{"compound": "YGaGe", "space_group": "P2/c", "system": "2/2 superlattice", "method": "r2SCAN", "average bond length from Ge to its 3 closest atoms [Å]": 2.516, "average bond length from Ga to its 3 closest atoms [Å]": 2.492}